When an N dangling bond (backed by two Si) near the interface of SiO2 on Si3N4 (model 2) (depth in a-Si3N4 = 2.9 Å, relative to interface 2) is calculated with HSE (remark: one site in one model; shallow levels aren't counted), the energetically favored charge state with the Fermi level at the top of the valence band of amorphous Si3N4 is 0.00 e and the most stable charge state when E_F lies at the CBM of a-Si3N4 is -1 e.